First-principles data

HISS predicts that the (101) surface of Fe8Si (I4/mmm) (12.5 Å film) (remark: doubtful: it includes the strain energy of another functional's geometry) has a surface energy per unit area of -1.28 J m-2.
PET-OMat-S (machine-learned potential) predicts that the (110) La3Pd surface (Cmcm, no. 63) (slab thickness = 3.7 Å) has a surface energy per unit area of 0.87 J m-2.
DFT-LDA gives the (001) surface of FeSeS (P213) (11.0 Å film) (remark: doubtful: it includes the strain energy of another functional's geometry) a surface energy per unit area of 1.41 J m-2.
DFT-LDA predicts that the (110) surface of RuIrCuAl (P4mm) (10.1 Å film) (remark: doubtful: it includes the strain energy of another functional's geometry) has a surface energy per unit area of 2.64 J m-2.
rev-vdW-DF2 predicts that the (010) surface of Ir5Pt (Cmmm) (11.6 Å film) (remark: doubtful: it includes the strain energy of another functional's geometry) has a surface energy per unit area of 3.62 J m-2.
r2SCAN+D3(BJ)-ATM gives the (001) surface plane of barium bismuth oxyborate (BaBiBO4) (C2/m, no. 12) (slab thickness = 12.8 Å) a surface energy per unit area of 0.37 J m-2.
DFT (PBEsol) predicts that the (010) surface of Cs2BaCd2O4 (C2/m) (4.0 Å film) has a surface energy per unit area of 0.34 J m-2.
r2SCAN meta-GGA gives the (100) Ta4N5 surface (I4/m, no. 87) (slab thickness = 10.2 Å) a surface energy per unit area of 2.23 J m-2.
HSE06 hybrid DFT gives the (100) B5P2AsSb2 surface (C2, no. 5) (slab thickness = 15.3 Å) (remark: doubtful: it includes the strain energy of another functional's geometry) a surface energy per unit area of 1.99 J m-2.
r2SCAN meta-GGA predicts that the (101) RhAu4 surface (I4/m, no. 87) (slab thickness = 10.2 Å) has a surface energy per unit area of 1.37 J m-2.
r2SCAN meta-GGA predicts that the (010) CsAu2P surface (Cmcm, no. 63) (slab thickness = 7.2 Å) has a surface energy per unit area of 0.18 J m-2.
HSE06 hybrid DFT gives the (10-10) surface of PtAu (P63/mmc) (9.7 Å film) (remark: doubtful: it includes the strain energy of another functional's geometry) a surface energy per unit area of 1.11 J m-2.